Li8SiGeO8 (space group Amm2), -0.8% uniaxial strain along [010] by PBEsol → longest Si–neighbour distance in the first coordination sphere 1.665 Å, average Poisson strain 0.195 %
TaWN2 (space group P3m1), +2% biaxial strain parallel to (11-20) by PET-OMat-S (machine-learned potential) → strain energy Es 10.57 meV per atom, mean in-plane stress (negative in compression) 6.804 GPa
ordered HfS1.5Se0.5 (space group P3m1), under +1.12% shear between [0001] and [11-20] by HSE06 → calculated Eg^dir 2.213 eV
ordered KTa0.5Nb0.5O3 (space group P4/mmm) by WC → calculated Eg^dir 1.845 eV
CrNbF6 (space group I4/mmm) by PBE (remark: doubtful: the gap is so narrow that the bands may be inverted) → effective mass of electrons 1.88 m_e
CaPbRu2O6 (space group I-42m) by LDA → density of states within about 0.2 eV of the Fermi energy 0.768 states/eV per atom, spin polarization P close to the Fermi level -25.62 %, maximum spin magnetic moment on a single atom 0.295 Bohr magnetons
SiC (space group P3m1) by HSE06@PBE → calculated band gap Eg 2.7 eV; vs observed: SiC (4H, P63mc): band gap 3.2 eV (298 K)
CuPt-ordered Ga2AsSb (space group R3m), -0.5% uniaxial strain along [0001] by PBEsol → V/N 26 Å³/atom